{"formula": "NpIn2RbBr6", "sg": "R3, rhombohedral", "xc": "r2SCAN+rVV10 shifted to the HSE06 gap", "direct absorption onset at α = 1 μm⁻¹ [eV]": 4.53, "computed excess of the optical onset over the energy gap [eV]": 0.99, "direct absorption onset at α = 10 μm⁻¹ [eV]": 4.79, "direct contribution to the absorption coefficient at 589 nm [per μm]": 0.00, "maximum theoretical PV efficiency for a 0.5-micrometer-thick absorber (direct absorption only) [%]": 0.2}
{"formula": "PbSrCl4", "sg": "I4_1/amd, tetragonal", "xc": "r²SCAN", "r2SCAN band gap without spin-orbit coupling [eV]": 4.45}
{"formula": "ErHoNa2S4", "sg": "P2/m, monoclinic", "xc": "HSE", "remark": "4f levels left out", "computed minimum direct band gap [eV]": 3.23}
{"formula": "Ag4Sc3La", "sg": "P4/mmm, tetragonal", "xc": "r²SCAN", "computed energy band gap [eV]": 0.0}